Computed values

| formula | symmetry | system | functional | average DOS within approximately ±0.4 eV of the Fermi level [states/eV per atom] |
|---|---|---|---|---|
| Mo7N8W | P-6m2 | - | GGA-PBE | 0.411 |
| ZrNb3B8 | P6/mmm | - | revTPSS | 0.301 |
| CGeSi4 | P3m1 | neutral interstitial O, 24 atoms per supercell | SCAN | 0.072 |
| ScInNb2S4Se4 | Cm | - | r2SCAN+rVV10 | 0.174 |